{"compound": "α-cristobalite SiO2(101) with 4.9 single Si-OH groups per nm²", "system": "reaction O-Ru(EtCp)* + H2O → O-Ru(OH)* + EtCpH (co-reactant's ligand exchange; following O-H* + Ru(EtCp)(dmpd) → O-Ru(EtCp)* + Hdmpd; the grafted Ru is bonded to one O and one OH of the surface; dmpd = 2,4-dimethylpentadienyl), in-plane supercell area 1.63 nm²", "method": "transition-state theory on r²SCAN+rVV10", "remark": "this method missed its lab check on barriers; a lower path may exist; a spin crossing wasn't calculated; the products lie above the transition state", "log10 of the rate of crossing the barrier in s⁻¹ (from the gas at 1 Torr, per free site, 200 °C)": 0.9, "log10 of the rate of crossing the barrier in s⁻¹ (from the gas at 1 Torr, per free site, 300 °C)": 0.9, "log10 of the rate of crossing the barrier in s⁻¹ (from the gas at 1 Torr, per free site, 400 °C)": 0.9, "log10 of the rate constant of crossing the barrier in s⁻¹ (from the adsorbed state, 100 °C)": 0.3, "log10 of the rate constant of crossing the barrier in s⁻¹ (from the adsorbed state, 200 °C)": 2.7, "log10 of the rate constant of crossing the barrier in s⁻¹ (from the adsorbed state, 300 °C)": 4.3}
{"compound": "Cl-covered Si(110)", "system": "reaction H2(g) + Cl* → H* + HCl(g) (exchange with a surface group; the two bonds swap partners) at a surface Si atom, 1.25 nm² cell", "method": "transition-state theory on HSE06-D3(BJ)//r²SCAN+rVV10", "remark": "not checked against measurements; a higher saddle may lie on the way; includes the strain of a crowded layer", "log10 of the rate of crossing the barrier in s⁻¹ (from the gas at 1 Torr, per free site, 400 °C)": -10.6, "log10 of the rate of crossing the barrier in s⁻¹ (from the gas at 1 Torr, per free site, 600 °C)": -7.2, "log10 of the rate of crossing the barrier in s⁻¹ (from the gas at 1 Torr, per free site, 800 °C)": -5.1, "log10 of the rate of crossing the barrier in s⁻¹ (from the gas at 1 Torr, per free site, 1000 °C)": -3.6}